First-principles data

| Formula | Symmetry | Case | lab value | Theory | Remark | Result |
|---|---|---|---|---|---|---|
| tetragonal F1 P1 Ra1 Zn1 | P4/nmm, No. 129 | - | - | DFT-HSE06 | - | E_f -1.93 eV/atom |
| orthorhombic In1 Sn4 Sr1 | Immm, No. 71 | - | - | MS-PBEl | - | DOS within ~0.2 eV of EF 0.417 states/eV per atom |
| monoclinic Cu8 Ni4 Y1 | C2/m, No. 12 | neutral missing copper atom (v_Cu) (10-fold site), 26-atom supercell | - | r2SCAN+rVV10 | - | DOS within ~0.4 eV of EF 0.619 states/eV per atom |
| SiGe | Pnnm | (100) surface, 11.1 Å film, hydrogen-capped | Si0.5Ge0.5 (alloy, amorphous): optical gap 1.43 eV (film, hydrogenated a-Si,Ge:H, about 50 at.% Ge, magnetron sputtered, Tauc plot) | HSEsol | - | calculated energy gap 1.76 eV |
| Ga3N2P | P3m1 | (11-20) surface, 6.8 Å film | - | DFT-HSE06 | - | electron affinity 3.86 eV |
| orthorhombic Br2 O1 V1 | Immm, No. 71 | - | - | HISS | - | maximum atom-resolved spin moment 0.900 Bohr magnetons |
| tetragonal Hf4 N5 Ti1(1 0 0) | I4/m, No. 87 | 3.5-Å-thick slab | - | DFT-PBEsol | - | E_surf 2.17 J/m^2 |
| hexagonal Ge2 Pd6 S1 | P6̄2m, No. 189 | substitutional manganese on the palladium site (Mn_Pd) (4-fold site), 8.33% Mn-doped | - | DFT-PBEsol | - | DOS within ~0.4 eV of EF 0.405 states/eV per atom; spin polarization near EF -11.29 %; net spin magnetisation per cell 1.482 Bohr magnetons; maximum atom-resolved spin moment 1.940 Bohr magnetons |
| tetragonal Au1 La1 N1(1 0 0) | P4/nmm, No. 129 | 5.5-Å-thick slab | - | DFT-r2SCAN | - | mean nearest-neighbour distance 2.257 Å; film thickness measured between the outermost atomic centers 3.457 Å; shortest interatomic contact 2.098 Å |
| SrMgZn2F8 | Cmmm | (010) surface, 3.5 Å film | - | DFT-r2SCAN | - | E_surf 0.69 J/m^2 |
| YIr3AlB | P63/mmc | - | - | DFT-PBEsol | - | bulk elastic modulus 217 GPa |
| orthorhombic Fe1 Si1 Ti1 | Pnma, No. 62 | neutral missing silicon atom (v_Si), 24-atom supercell | - | DFT-PBEsol | - | DOS within ~0.4 eV of EF 0.811 states/eV per atom |
| Ga4Se3S | Cm | - | - | HSE06+D3(BJ) | - | polycrystalline shear modulus in the Voigt-Reuss-Hill approximation 24.40 GPa; VRH-averaged elastic modulus E 60.30 GPa; ΔH_mix relative to GaSe (R3m) and GaS (R3m) 5.337 meV atom⁻¹; Poisson's ratio (Voigt–Reuss–Hill average) 0.236 |
| tetragonal Al1 Ti2 W1 | P4/mmm, No. 123 | neutral aluminum-on-tungsten antisite defect (Al_W), 32-atom supercell | - | DFT-r2SCAN | - | average outward displacement of the defect's nearest neighbors 0.020 Å; maximum atomic displacement in the host lattice 0.049 Å |
| monoclinic C1 Ta1 Zr1 | C2/m, No. 12 | - | - | DFT-r2SCAN | - | atomic volume 15.4 Å³/atom |
| Pt6AuCu5 | Immm | - | - | MACE-MPA-0 (machine-learned potential) | without LO-TO splitting | highest Γ-point phonon frequency 198 cm^-1 |